First-principles data

When an initially clean α-Al2O3(1-102) slab in which 1.6 oxygen atoms per nm² have each been exchanged for 2 Cl (1.22 nm² slab cell) is calculated with rev-vdW-DF2//r2SCAN+rVV10 (remark: a rebuilt layer, which a real surface needn't reach), the vacuum level offset between the modified and unmodified surfaces (modified minus unmodified), referenced to the bulk-like region of the slab is 0.90 eV.
We ran HSE06//r2SCAN+rVV10 on initially bare rutile GeO2(110), after adsorbing 8.4 HF per nm² (1.07 nm² cell) (remark: sensitive to the slab's thickness) and found that its vacuum level offset between the modified and unmodified surfaces (modified minus unmodified), referenced to the bulk-like region of the slab is 0.01 eV.
When MgO(111) fluorinated to 13.1 bridging F per nm², then loaded with 2.2 adsorbed HF per nm² (0.92 nm² slab cell) is calculated with RPBE//r2SCAN+rVV10, the vacuum level offset between the modified and unmodified surfaces (modified minus unmodified), referenced to the bulk-like region of the slab is 0.57 eV.
We ran RPBE//r2SCAN+rVV10 on H-terminated Ge(111) (one H per top Ge atom) with 7.2 H per nm² replaced by Cl (1.25 nm² slab cell) (remark: r2SCAN+rVV10 missed its lab check on level shifts) and found that its vacuum level offset between the modified and unmodified surfaces (modified minus unmodified), referenced to the bulk-like region of the slab is 1.60 eV.
We ran r2SCAN+rVV10 on H/β-Si3N4(10-10) (3.0 adatoms per nm² on the initially bare surface) (1.32 nm² slab cell) (remark: a rebuilt layer, which a real surface needn't reach) and found that its vacuum level offset between the modified and unmodified surfaces (modified minus unmodified), referenced to the bulk-like region of the slab is -0.74 eV.
When initially bare GaN(10-10), after replacing 2 N by 3 O at 6.1 places per nm² (0.99 nm² slab cell) is calculated with RPBE//r2SCAN+rVV10, the vacuum level offset between the modified and unmodified surfaces (modified minus unmodified), referenced to the bulk-like region of the slab is 1.95 eV.
We ran r2SCAN+rVV10 on NH2-functionalized reconstructed α-cristobalite SiO2(101) after adsorbing 2.5 HF per square nanometre (1.63 nm² slab cell) (remark: the surface is metastable, as it has a lower form) and found that its vacuum level offset between the modified and unmodified surfaces (modified minus unmodified), referenced to the bulk-like region of the slab is 0.87 eV.
When rearranged bare monoclinic ZrO2(001) after replacement of 2.8 O/nm² with 2 F each (1.07 nm² slab cell) is calculated with HSE06//r2SCAN+rVV10, the vacuum level offset between the modified and unmodified surfaces (modified minus unmodified), referenced to the bulk-like region of the slab is 0.03 eV.
We ran HSE06//r2SCAN+rVV10 on initially bare Si(111)-(2×2) adatom–rest-atom surface after adsorption of 3.9 HF per nm² (1.53 nm² slab cell) (remark: a rebuilt layer, which a real surface needn't reach; r2SCAN+rVV10 missed its lab check on level shifts) and found that its vacuum level offset between the modified and unmodified surfaces (modified minus unmodified), referenced to the bulk-like region of the slab is 0.62 eV.
When initially bare 4H-SiC(11-20) after adsorption of 18.6 H per nm² (1.07 nm² slab cell) is calculated with rev-vdW-DF2//r2SCAN+rVV10 (remark: a rebuilt layer, which a real surface needn't reach; r2SCAN+rVV10 missed its lab check on level shifts), the vacuum level offset between the modified and unmodified surfaces (modified minus unmodified), referenced to the bulk-like region of the slab is -0.86 eV.
We ran HSE06//r2SCAN+rVV10 on initially bare m-WO3(001) after substitution of 5.5 O/nm² by 2 F per O removed (1.08 nm² slab cell) (remark: a rebuilt layer, which a real surface needn't reach) and found that its vacuum level offset between the modified and unmodified surfaces (modified minus unmodified), referenced to the bulk-like region of the slab is 1.04 eV.
We ran RPBE//r2SCAN+rVV10 on diamond(100)-(2×1) with each dimer atom capped by one H, plus 3.0 nm⁻² adsorbed HF (1.01 nm² slab cell) (remark: a rebuilt layer, which a real surface needn't reach; r2SCAN+rVV10 missed its lab check on level shifts) and found that its vacuum level offset between the modified and unmodified surfaces (modified minus unmodified), referenced to the bulk-like region of the slab is 0.75 eV.
When the fluorinated (111) facet of bixbyite-structured Y2O3 carrying 3.1 bridging fluorine atoms per square nanometer, after taking up 1.0 HF per square nanometer (1.94 nm² slab cell) is calculated with r2SCAN+rVV10, the vacuum level offset between the modified and unmodified surfaces (modified minus unmodified), referenced to the bulk-like region of the slab is -0.30 eV.
We ran r2SCAN+rVV10 on F adsorbed on clean InP(110), coverage 16.3 nm⁻² (1.47 nm² slab cell) (remark: a rebuilt layer, which a real surface needn't reach; this method missed its lab check on level shifts) and found that its vacuum level offset between the modified and unmodified surfaces (modified minus unmodified), referenced to the bulk-like region of the slab is 0.77 eV.
We ran RPBE//r2SCAN+rVV10 on initially bare rutile SnO2(110), after replacing 4.7 O per nm² by S (1.29 nm² slab cell) (remark: sensitive to the slab's thickness) and found that its vacuum level offset between the modified and unmodified surfaces (modified minus unmodified), referenced to the bulk-like region of the slab is -0.39 eV.
We ran r2SCAN+rVV10 on monolayer MoS2 with 5.7 H per nm² adsorbed (1.40 nm² slab cell) (remark: a rebuilt layer, which a real surface needn't reach; its electronic state is in doubt) and found that its vacuum level offset between the modified and unmodified surfaces (modified minus unmodified), referenced to the bulk-like region of the slab is -0.38 eV.
When TiO2-terminated tetragonal SrTiO3(001), initially bare, with 0.8 O per nm² each replaced by 2 Br (1.21 nm² slab cell) is calculated with r2SCAN+rVV10, the vacuum level offset between the modified and unmodified surfaces (modified minus unmodified), referenced to the bulk-like region of the slab is 0.88 eV.